First-principles data

Crystal & Case & Theory & Cl–Hf bond length [Å] & Δz above the uppermost heavy atom of the adsorbate-free surface [Å] \\
\hline
bare zinc-blende ZnS(110) & Cl atom (bonded to Hf; one of 2 alike) of intact adsorbed HfCl4, coverage 0.82 per nm² & r²SCAN+rVV10 & 2.31 & 3.5 \\